First-principles data

compound; space group; case; method; calculated band-gap energy [eV]
PbZn3S4; P-43m; -; HISS+SOC; 1.81
Cd4SnSe5; I4/mmm; +1% [110] uniaxial strain; MS1; 0.00